Formula & Symmetry & Case & Method & Remark & Result \\
\hline
WZr3Si3Ge & Pm & on the lattice of WTi3Si3Ge & LDA & - & density of states within about 0.2 eV of the Fermi level 0.540 states/eV per atom \\
ScAg$_{2}$Ga & No. 123 & at the lattice parameters of ScPd$_{2}$Ga & SCAN & - & density of states within about 0.2 eV of the Fermi level 0.360 states/eV per atom; mean Fermi velocity 6.332 10⁵ m/s \\
VSn & P6/mmm & - & HSE06 & - & density of states within about 0.2 eV of the Fermi level 0.486 states/eV per atom \\
CoAu2AgIn & P3m1 & - & TM & - & density of states within about 0.2 eV of the Fermi level 0.560 states/eV per atom; spin polarisation near the Fermi level -43.04 %; largest spin moment on one atom 1.776 μB \\
Hf$_{6}$PtAl$_{2}$ & No. 189 & -3% biaxial strain parallel to (11$\bar{2}$0) & HSE06 & - & density of states within about 0.2 eV of the Fermi level 0.546 states/eV per atom; energy relative to the unstrained cell 27.55 meV/atom; mean in-plane stress, positive in tension -7.588 GPa \\
TaSi2C3 & P3m1 & - & N12 & - & density of states within about 0.2 eV of the Fermi level 0.406 states/eV per atom; shear modulus (Hill average) 93.25 GPa; Young's modulus (Hill average) 245.8 GPa; elastic constant C11 431.6 GPa; elastic constant C12 135.9 GPa; elastic constant C13 110.2 GPa \\
TiZrS$_{2}$Se$_{2}$ & No. 164 & under 6 GPa & rVV10 & - & density of states within about 0.2 eV of the Fermi level 0.224 states/eV per atom \\
Lu2PtAg & P4/mmm & - & PBEsol+SOC & - & density of states within about 0.2 eV of the Fermi level 0.572 states/eV per atom; mean Fermi velocity 6.213 10⁵ m/s \\
ordered PbGe$_{0.5}$Sn$_{0.5}$ & No. 166 & - & TM & - & density of states within about 0.2 eV of the Fermi level 0.198 states/eV per atom \\
TiW & No. 74 & - & LAK & - & density of states within about 0.2 eV of the Fermi level 1.061 states/eV per atom; mean Fermi velocity 3.328 10⁵ m/s \\
Ti3Mo & Cmcm & - & BEEF-vdW & - & density of states within about 0.2 eV of the Fermi level 1.498 states/eV per atom \\
Hf$_{2}$Mo & No. 139 & at the lattice parameters of Ti$_{2}$Mo & OFR2 & - & density of states within about 0.2 eV of the Fermi level 1.274 states/eV per atom; mean Fermi velocity 3.807 10⁵ m/s \\
TiRh$_{2}$Li & No. 123 & at the lattice parameters of TiRh$_{2}$Zn & LDA & - & density of states within about 0.2 eV of the Fermi level 0.425 states/eV per atom; mean Fermi velocity 5.522 10⁵ m/s \\
TiRhSn & No. 194 & - & OFR2 & - & density of states within about 0.2 eV of the Fermi level 0.672 states/eV per atom \\
Nb2MnRu & Fm-3m & - & HSE12 & doubtful & density of states within about 0.2 eV of the Fermi level 0.349 states/eV per atom \\
LaFeSi3 & I4mm & - & r2SCAN & - & density of states within about 0.2 eV of the Fermi level 0.440 states/eV per atom \\
MnSc$_{2}$O & No. 160 & - & r2SCAN & - & density of states within about 0.2 eV of the Fermi level 0.570 states/eV per atom; mean Fermi velocity 2.844 10⁵ m/s; spin polarisation near the Fermi level -20.55 %; largest spin moment on one atom 3.772 μB \\
CuPtAl$_{2}$ & No. 47 & - & PBEsol & - & density of states within about 0.2 eV of the Fermi level 0.281 states/eV per atom; mean Fermi velocity 8.066 10⁵ m/s; shear modulus (Hill average) 38.36 GPa; Young's modulus (Hill average) 106.5 GPa; Drude plasma energy (mean over directions) 6.500 eV; resistivity times mean free path, ρλ (mean over directions) 10.61 10⁻¹⁶ Ω m² \\
Lu$_{3}$SeP$_{2}$ & No. 71 & - & PBEsol & - & density of states within about 0.2 eV of the Fermi level 0.232 states/eV per atom; shear modulus (Hill average) 67.25 GPa; Young's modulus (Hill average) 163.4 GPa; Poisson's ratio (Hill average) 0.215; longitudinal speed of sound in a polycrystal 4.555 km/s; transverse speed of sound in a polycrystal 2.744 km/s \\
CaYAgGa & No. 216 & - & vdW-DF-C09 & - & density of states within about 0.2 eV of the Fermi level 0.562 states/eV per atom; mean Fermi velocity 5.002 10⁵ m/s \\
Ti2Se & P63/mmc & - & r2SCAN & - & density of states within about 0.2 eV of the Fermi level 0.658 states/eV per atom \\
Y$_{2}$IrNiB$_{2}$N$_{2}$ & No. 115 & - & WC & - & density of states within about 0.2 eV of the Fermi level 0.313 states/eV per atom \\
BaGa$_{3}$Al & No. 107 & - & HSE06 & - & density of states within about 0.2 eV of the Fermi level 0.234 states/eV per atom \\
Ge2Si & Fm-3m & - & HISS & - & density of states within about 0.2 eV of the Fermi level 0.411 states/eV per atom; mean Fermi velocity 14.40 10⁵ m/s \\